DFT results

In₅Al₂As₅P₂ (R3m) / LDA (remark: doubtful: the gap is so narrow that the bands may be inverted) / conduction-band effective mass 0.03 m₀
Pb₂Ti₃O₈ (C2/m) / LDA / conduction-band effective mass 1.15 m₀
Ba2AgO2F (R-3m) / LDA / conduction-band effective mass 0.88 m₀
Sr3Li2Mg2P4 (P-3m1) / PBEsol / conduction-band effective mass 0.40 m₀